Calculated properties

pristine Cu(111), surface Cu atom (bonded to 9 Cu, and to F of the adsorbate; level with the adsorbate-free surface's top heavy atom; one of 3 alike) beside adsorbed atomic F, at a coverage of 1.14/nm²
functional: r²SCAN on r²SCAN+rVV10 geometries
Cu Bader charge (ground state): 0.18 e
Cu Bader charge (core-hole state, incl. hole charge): 0.67 e